- NiIr3 (C2/m): r2SCAN meta-GGA magnetisation μ0M 0.22 T, DOS spin polarization at EF -25 %